## one Cu atom on free-standing monolayer 1H-MoS2 with two S vacancies, one in each face and as close as they can be, at 2% biaxial tension
RPBE on r2SCAN+rVV10 geometries results
remark: the same calculation in r2SCAN+rVV10 missed its lab check
adsorption energy at the most stable site, relative to the isolated atom (positive = bound): 2.28 eV
energy of the transition state for crossing the sheet, with the free atom as zero: 0.06 eV
most favorable site energy, adatom on the perfect sheet as reference: -1.46 eV
energy of the penetration transition state referenced to the adatom on the pristine sheet: 0.87 eV

## H-terminated Si(100)-(2×1) (one H per dimer atom), band of the Si-H stretch of SiH bonded to three Si (2 modes per cell) at the reacting site before the step Si-H* + HfBr4 → Si-HfBr3* + HBr, 1.2 nm² cell
rev-vdW-DF2 results
remark: not checked against measurements
surface-normal component of the infrared intensity per cell: 34 km/mol

## gas-phase reaction AlH2(OEt) → AlH2(OH) + C2H4
transition-state theory on CCSD(T)//PBE0-D3(BJ) results
remark: not checked against measurements
common logarithm of the unimolecular rate coefficient in the high-pressure limit (s⁻¹), 200 °C: -16.9
common logarithm of the unimolecular rate coefficient in the high-pressure limit (s⁻¹), 300 °C: -11.6
common logarithm of the unimolecular rate coefficient in the high-pressure limit (s⁻¹), 400 °C: -7.8

## Cu in Fm-3m, substitutional Ru-F pair (both on Cu sites), 108-site supercell, 4.05 Å apart, on lattice sites 3.57 Å apart, sharing no host neighbours
r2SCAN results
remark: this method missed its lab check on indium's pairs in Cu and Ag
binding energy (positive for attraction): 0.017 eV